Computed values

Crystal & Space group & System & Theory & Remark & Result \\
\hline
amorphous-phase ZrO$_{2}$ & - & one Ne atom, at the bottleneck of one simulation cell, within a ring of 5 Zr and 5 O, centered 1.61 Å from the nearest atom of the unperturbed glass, shortest contact Ne···O 2.12 Å & r2SCAN+rVV10 & a learned potential made the glass; bonds of the glass change & site-to-site jump distance across the barrier 3.8 angstrom; maximum displacement of any glass atom between the initial and final states of the hop 1.2 angstrom; migration energy E$_{m}$ for that individual jump from its shallower side, computed with coarser settings 0.53 eV; single-jump E$_{a}$ from the more stable side (coarser settings) 2.20 eV \\
Sn$_{3}$Sr$_{5}$ & #140 & r2SCAN-optimized geometry & LAK & the structure isn't fully relaxed; its Fermi surface is small, so slight doping could change this greatly & ballistic conductance per unit area across the (001) plane 0.0158 ×10¹⁵ S/m²; ballistic conductance per unit area across the (100) plane 0.0233 ×10¹⁵ S/m²; ballistic conductance per unit area across the (110) plane 0.0236 ×10¹⁵ S/m²; ballistic conductance per unit area across the (101) plane 0.0226 ×10¹⁵ S/m²; ballistic conductance per unit area across the (111) plane 0.0232 ×10¹⁵ S/m² \\